DFT results

Task: estimate the hybrid DFT (HSE06) result for the neutral point defect V_Se (next to 2 Ba and 4 Ca) in tetragonal ordered Ba0.75Ca0.25Se (P4/mmm) (32-atom supercell, referenced to the pure elements) (remark: doubtful: it includes the strain energy of another functional's geometry).
Answer: defect formation energy 4.6 eV

Q: What does vdW-DF2 give for the neutral point defect Tl_Cs in tetragonal TlMgCsF4 (I4mm) (35-atom supercell, referenced to the pure elements)?
A: The defect formation energy is 2.0 eV.

Q: What does r2SCAN+rVV10 give for the neutral point defect V_Se (next to 1 Ga and 3 Mn) in tetragonal GaMn4CuSe8 (I-4m2) (28-atom supercell, referenced to the pure elements) (remark: doubtful: it includes the strain energy of another functional's geometry)?
A: The defect formation energy is 2.2 eV.

Task: estimate the MACE-MPA-0 (machine-learned potential) result for a neutral Na-on-Pd antisite in NaLuPd6O8 (Pm-3) (32-atom cell, from the pure elements).
Answer: defect formation energy -1.3 eV

Task: estimate the PET-MAD-S 1.6 (machine-learned potential) result for a neutral Pd-on-Zn antisite in La5Pd5Zn2 (C2/m) (36-atom cell, from the pure elements).
Answer: defect formation energy -0.7 eV

Task: estimate the DFT-PBEsol result for a neutral Ge vacancy in AgRhGeS4 (Imma) (28-atom cell, from the pure elements) (remark: doubtful).
Answer: defect formation energy 4.2 eV

Q: What does r2SCAN+SOC give for the neutral point defect V_As in rhombohedral Sc8As3Te4S (R-3m) (32-atom supercell, referenced to the pure elements) (remark: doubtful: it includes the strain energy of another functional's geometry)?
A: The defect formation energy is 4.3 eV.

Q: What does r2SCAN+D3(BJ) give for the neutral point defect V_In (site 3 of 8) in trigonal In8Te3Se4S (P3m1) (48-atom supercell, referenced to the pure elements)?
A: The defect formation energy is 3.3 eV.

Q: What does TM give for the neutral point defect V_N (next to 1 Ga and 5 Sc) in orthorhombic ordered Sc0.75Ga0.25N (Cmmm) (32-atom supercell, referenced to the pure elements) (remark: doubtful: it includes the strain energy of another functional's geometry)?
A: The defect formation energy is 3.5 eV.

Task: estimate the DFT-PBEsol result for the neutral point defect Cl_I in tetragonal Cs2TeCl4I2 (I4/m) (36-atom supercell, referenced to the pure elements).
Answer: defect formation energy -0.5 eV

Q: What does r2SCAN+rVV10 give for a neutral vanadium-on-In antisite (site 2 of 2) in rhombohedral AlIn2VO6 (R3) (40-atom supercell, referenced to the pure elements) (remark: doubtful: it includes the strain energy of another functional's geometry)?
A: The defect formation energy is -1.7 eV.

Q: What does optB88-vdW give for the neutral point defect Cu_Sb in rhombohedral CuRbCs4Sb2 (R-3m) (32-atom supercell, referenced to the pure elements) (remark: doubtful: it includes the strain energy of another functional's geometry)?
A: The defect formation energy is 3.4 eV.